Computed values

According to HSE06, AgInTeSe [I212121, orthorhombic] has a formation energy referenced to the I-42d phases of AgInTe2 and AgInSe2 of 11.78 meV atom⁻¹.